Computed values

With DFT-PBEsol, we obtain for monoclinic NbTa₄Mo (C2/m, No. 12) (at the lattice parameters of NbW₄Mo) a density of states N(E) averaged over approximately EF ± 0.2 eV of 0.971 states/eV per atom, a GH of 78.51 GPa, a Young's modulus (Voigt–Reuss–Hill average) of 215.8 GPa, a Poisson's ratio (Hill) of 0.374, an aggregate compressional wave velocity VP of 4.951 km s⁻¹ and a shear sound speed (polycrystalline) of 2.221 km s⁻¹. Calculations on monoclinic ordered Zr₀.₅Ti₀.₅Se₁.₅Te₀.₅ (Cm, No. 8) (-3% (100) biaxial strain) with rev-vdW-DF2 yield a density of states N(E) averaged over approximately EF ± 0.2 eV of 0.299 states/eV per atom, a total energy per atom referenced to zero strain of 16.52 meV/atom and a ⟨σ∥⟩ (tension positive) of -3.534 GPa. With hybrid DFT (HSE06), we obtain for tetragonal NbAg₄ (I4/m, No. 87) a density of states N(E) averaged over approximately EF ± 0.2 eV of 0.701 states/eV per atom. With r2SCAN+rVV10, we obtain for trigonal HgGeTe (P3m1, No. 156) a density of states N(E) averaged over approximately EF ± 0.2 eV of 0.219 states/eV per atom, a Fermi-surface average of vF of 6.430 10⁵ m/s, a GH of 13.73 GPa, a Young's modulus (Voigt–Reuss–Hill average) of 34.27 GPa, a c11 of 49.18 GPa and a c12 of 2.31 GPa. Calculations on trigonal PtAl₅ (P3̄m1, No. 164) with MN12-SX yield a density of states N(E) averaged over approximately EF ± 0.2 eV of 0.319 states/eV per atom. With hybrid DFT (HSE06), we obtain for NbIrAgAl (P42/mmc) a density of states N(E) averaged over approximately EF ± 0.2 eV of 0.261 states/eV per atom. Calculations on Co7Pt (Fm-3m) (+3% biaxial strain in the (001) plane, other dimensions held) with PBEsol+SOC yield a density of states N(E) averaged over approximately EF ± 0.2 eV of 1.259 states/eV per atom, a maximum atom-resolved spin moment of 1.782 Bohr magnetons and a largest absolute orbital contribution to an atom's magnetic moment of 0.081 Bohr magnetons. Calculations on tetragonal ReFe₄Co₄Ni (P4mm, No. 99) with DFT (r2SCAN) yield a density of states N(E) averaged over approximately EF ± 0.2 eV of 0.564 states/eV per atom, a spin polarization near the Fermi level of -39.04 % and a maximum atom-resolved spin moment of 3.037 Bohr magnetons. With hybrid DFT (HSE06), we obtain for tetragonal cadmium oxide (P4₂/mmc, No. 131) a density of states N(E) averaged over approximately EF ± 0.2 eV of 0.026 states/eV per atom. With r2SCAN+rVV10, we obtain for orthorhombic W₂RuCo₅ (Amm2, No. 38) (+1.5% strain applied along the [010] axis) a density of states N(E) averaged over approximately EF ± 0.2 eV of 0.858 states/eV per atom. Calculations on monoclinic TiMnTe₄ (C2/m, No. 12) (+0.8% (100) biaxial strain) with r2SCAN+rVV10 yield a density of states N(E) averaged over approximately EF ± 0.2 eV of 0.401 states/eV per atom, a spin polarization near the Fermi level of 55.76 %, a maximum atom-resolved spin moment of 3.710 Bohr magnetons, a total energy per atom referenced to zero strain of 0.608 meV/atom and a ⟨σ∥⟩ (tension positive) of 0.493 GPa. Calculations on orthorhombic ordered Zr₀.₅Ti₁.₅Ge (Fmm2, No. 42) (+2.4% strain applied along the [100] axis) with MS-PBEl yield a density of states N(E) averaged over approximately EF ± 0.2 eV of 0.612 states/eV per atom.